First-principles data

r2SCAN meta-GGA predicts that ThCuPSe (P3m1) has a bulk modulus of 76 GPa.
r2SCAN meta-GGA predicts that Ti$_{11}$Fe$_{25}$Ge$_{12}$ (P4/mmm, No. 123) has a bulk modulus of 233 GPa.
r2SCAN meta-GGA predicts that IrOs$_{2}$Te$_{6}$ (Pnma, No. 62) has a bulk modulus of 117 GPa.
r2SCAN+U predicts that BaTi4V6O24 (R-3) has a bulk modulus of 41 GPa.